[HSE06] Ti3C2Ge (space group P63/mmc) (remark: doubtful: it includes the strain energy of another functional's geometry): formation energy = -1.00 eV per atom
[PBEsol] K₂RuO₂F (space group P-3m1): lowest optical phonon at the zone centre (negative if imaginary) = 102.9 cm⁻¹
[HSE06] CsLi₂RhCl₆ (space group R-3): calculated smallest direct gap = 3.800 eV
[PBEsol] indium(III) phosphate (InPO₄) (space group C222₁): density = 3.739 g/cm³, mean distance to the nearest neighbour = 1.630 Å, lattice constant b = 7.248 Å, lattice constant c = 7.510 Å, shortest distance from In to another atom = 2.034 Å [measured: InPO4 (Cmcm): density = 4.9 g/cm³]
[PET-MAD-S 1.6 (machine-learned potential)] InAlB2SbP3 (space group Pmm2): shear modulus (Hill average) = 50.84 GPa, Young's modulus (Hill average) = 128.9 GPa, highest zone-centre vibration of the computed cell = 665.5 cm⁻¹, energy of mixing from InAlB2P4 and InAlB2Sb4 in the Pmm2 structure = 27.75 meV/atom, Poisson's ratio (Hill average) = 0.268, Vickers hardness (empirical estimate) = 7.677 GPa
[r²SCAN] CaMgAgY (space group F-43m), [110] axis strained uniaxially by +1.2% (remark: without LO-TO splitting): highest zone-center phonon frequency = 228 cm⁻¹
[TM] CsScS₂ (space group P6₃/mmc): calculated band gap = 1.71 eV
[PBEsol] chalcopyrite beryllium silicon nitride (space group I-42d), 10 GPa: lowest optical phonon at the zone centre (negative if imaginary) = 429.4 cm⁻¹, mean lattice thermal conductivity at 300 K = 244.7 W/(m K), lattice thermal conductivity across the c axis at 300 K = 233.9 W/(m K), lattice thermal conductivity along the c axis at 300 K = 266.2 W/(m K), mean lattice thermal conductivity at 300 K with a single isotope of each element = 258.9 W/(m K)
[r²SCAN] Ca₃La₃AlGa₂Si₃ (space group C2): density of states within about 0.4 eV of the Fermi level = 0.476 states/eV per atom, highest zone-centre vibration of the computed cell = 333.8 cm⁻¹, energy of mixing from CaLaGaSi and CaLaAlSi in the Amm2 structure = 1.053 meV/atom
[r²SCAN] lutetium dititanate (Lu₂Ti₂O₇) (space group C2/m), [001] axis strained uniaxially by -3%: lowest optical phonon at the zone centre (negative if imaginary) = 102.8 cm⁻¹
[HSE06] Zr₆WPt (space group I4/mmm), 1.5 GPa: volume = 20.4 Å³ per atom
[r2SCAN-L] TiWCAs (space group P6₃mc): density of states within about 0.2 eV of the Fermi level = 0.422 states/eV per atom
[MS1] PdAuCuSn₂ (space group P3m1): volume = 18.7 Å³ per atom
[LDA] BaCrNiAs₂ (space group I-4m2), (100) plane strained biaxially by +1.2%: net magnetic moment = 0.39 μB per atom
[PET-OMAD-S (machine-learned potential)] Zn₃Sn₂Te₅ (space group C2/m): lowest optical phonon at the zone centre (negative if imaginary) = -60.98 cm⁻¹
[HSE06] germanium oxide (GeO₂) (space group Ima2), [100] axis strained uniaxially by +1%: calculated band gap = 5.63 eV [measured: unstrained GeO2 (rutile, P42/mnm): band gap = 4.68 eV]
[r²SCAN] Co₂Pt (space group P-3m1) (remark: doubtful: the result may have an error that comes from the set-up or the analysis): highest zone-centre vibration of the computed cell = 291.3 cm⁻¹
[r2SCAN+D4] AlGa2PAs2 (space group I-4m2), +3% uniaxial strain along [100]: volume = 22.0 Å³ per atom
[LDA] Sb4Se3 (space group R-3m), -1% uniaxial strain along [1-100]: volume = 26.5 Å³ per atom
[optB88-vdW] V₃TiRh₂ (space group P4mm): calculated band gap = 0.00 eV
[HSE06] Ge5Si (space group P21): calculated band gap = 1.07 eV
[PBEsol] Ti₂ZnGa (space group I4/mmm), with the lattice vectors of Ti₂ZnSn: density of states within about 0.2 eV of the Fermi level = 1.012 states/eV per atom, mean Fermi velocity = 3.246 10⁵ m/s, Drude plasma energy (mean over directions) = 4.302 eV, Drude plasma energy (in the basal plane) = 4.632 eV, Drude plasma energy (along c) = 3.552 eV, resistivity times mean free path, ρλ (mean over directions) = 9.531 10⁻¹⁶ Ω m²
[BEEF-vdW] Ag₂CdSiS₂Se₂ (space group Fmm2): calculated band gap = 0.48 eV
[r2SCAN-L] NbCuZn₂ (space group P4/mmm): density of states within about 0.2 eV of the Fermi level = 0.394 states/eV per atom, mean Fermi velocity = 6.239 10⁵ m/s